Calculated properties

Within DFT-LDA, Zr4CN3 [Pm-3m] is found to have an E_f of -1.97 eV atom⁻¹.
PdNi [P-6m2] ((10-10) plane strained biaxially by +0.75%) was studied in AM05, where its magnetization M equals 0.54 μ_B/atom.